First-principles data

crystal; symmetry; system; theory; remark; result
reaction MoCp(CO)2(NO)* → Mo(CO)2(NO)* + (Cp)* on Mo(321) precovered with 10.8 H per nm²; -; 1.67 nm² of surface per periodic cell; harmonic transition-state theory on r²SCAN+rVV10//rev-vdW-DF2; "the same calculation in rev-vdW-DF2 missed its lab check on clean surfaces' barriers; the barrier may be far too high, as the path may not begin at the reactant's lowest pose; only an estimate, as no saddle converged; may be too fast, as any rise to the separated fragments isn't counted"; log10 of the probability of reaction per impinging gas molecule at 300 °C, provided the layer does not block it 0.0
gaseous Zr(CF3)(OMe)3; -; name: trimethoxo(trifluoromethyl)zirconium; binary-encounter-Bethe (BEB) theory on G0W0 levels//ωB97X-D3(BJ); not checked against measurements; "k_ion (Maxwellian electrons, k_BT = 2 eV) 3.4e-16 m³/s; k_ion (Maxwellian electrons, k_BT = 3 eV) 3.2e-15 m³/s; k_ion (Maxwellian electrons, k_BT = 5 eV) 2.4e-14 m³/s; k_ion (Maxwellian electrons, k_BT = 10 eV) 1.4e-13 m³/s"
initially bare VN(100), after replacing 1.5 N per nm² by 3 Cl each; -; simulation cell with a 0.67 nm² cross-section parallel to the surface; r²SCAN+rVV10; its electronic state is in doubt; "mean Bader charge of added Cl bonded to 1 V -0.56 e; average Cl-V distance for added Cl with 1 bonded V neighbors 2.231 Å"
2H-aluminium nitride; -; N–B complex (N_i–B_Al), charge state +3, Cs symmetry; r²SCAN; the structure may be metastable in r2SCAN; "smallest bond length r(N–N) in the defect center 1.296 Å; average distance between the defect B atom and 3 neighboring N atoms 1.460 Å; net integrated spin magnetization 0 μ_B"
cubic aluminum monophosphide; -; Cu substitutional on Al (Cu_Al); DD-RSH-CAM; -; "Cu–P nearest-neighbour bond length for charge 0 2.33 Å; distance of the Cu atom from the lattice site, charge 0 0.13 Å; Cu–P nearest-neighbour bond length for charge -1 2.37 Å; distance of the Cu atom from the lattice site, charge -1 0.01 Å; Cu–P nearest-neighbour bond length for charge -2 2.33 Å; distance of the Cu atom from the lattice site, charge -2 0.01 Å"
gaseous MnO(OH); -; name: hydroxooxomanganese; G0W0@ωB97X-D3(BJ)//ωB97X-D3(BJ); "not checked against measurements; spin-contaminated"; "ionization energy of occupied level 13, counted from the highest, degenerate levels grouped 17.0 eV; ionization energy of occupied level 14, counted from the highest, degenerate levels grouped 27.3 eV; ionization energy of occupied level 15, counted from the highest, degenerate levels grouped 29.0 eV; ionization energy of occupied level 16, counted from the highest, degenerate levels grouped 30.0 eV"
molybdenum mononitride; Pnma, #62; Sn diffusion by exchange with a vacancy, Mo-site substitution plus Mo vacancy, b < c < a cell convention; PBEsol on r²SCAN geometries; "not checked against measurements; the perfect host can distort, which makes this less sure; a structure wasn't relaxed in its final electronic state; activation energies built on it missed their lab check"; "E_m along [010] 3.25 eV; upper-bound migration barrier for diffusion in the (100) plane 3.64 eV; upper bound on the migration barrier for three-dimensional diffusion 3.97 eV; peak energy of the highest impurity–vacancy exchange step, measured from the most strongly bound impurity–vacancy pair 0.61 eV"
homogeneous gas reaction in which RuF5 and SiH(CH3)3 swap ligands to yield RuHF4 and SiF(CH3)3; -; -; transition-state theory with Eckart tunneling on ωB97M-V//ωB97X-D3(BJ); "not checked against measurements; in ωB97M-V at 300 °C it's limited by collisions, so only an upper bound; overstated, as the saddle lies below the reactants"; "log₁₀ of the second-order rate constant (cm³ molecule⁻¹ s⁻¹) in the infinite-pressure limit at 100 °C -9.5; log₁₀ of the second-order rate constant (cm³ molecule⁻¹ s⁻¹) in the infinite-pressure limit at 200 °C -9.5; log₁₀ of the second-order rate constant (cm³ molecule⁻¹ s⁻¹) in the infinite-pressure limit at 300 °C -9.4; log₁₀ of the second-order rate constant (cm³ molecule⁻¹ s⁻¹) in the infinite-pressure limit at 400 °C -9.4"